Computed values

compound	system	theory	remark	mean H-Ti ICOHP (added H bonded to 1 Si and 1 Ti) [eV]	mean H-Ti bond order ICOBI (added H bonded to 1 Si and 1 Ti)	mean H-Si ICOHP (added H bonded to 1 Si and 1 Ti) [eV]	mean H-Si bond order ICOBI (added H bonded to 1 Si and 1 Ti)
rearranged form of bare C54-TiSi2(001), after adsorbing 3.8 H per nm²	1.57 nm² surface cell	r2SCAN+rVV10	from a provisional projection	-1.26	0.21	-4.49	0.59